## trigonal Ge2Au2Te5 (P-3m1, #164)
rVV10 results
lowest zone-center optical phonon frequency (negative if imaginary): -43.53 cm-1

## tetragonal lead mercury sulfide (PbHgS2) (P-4m2, #115)
PET-OMat-S (machine-learned potential) results
lowest zone-center optical phonon frequency (negative if imaginary): 25.63 cm-1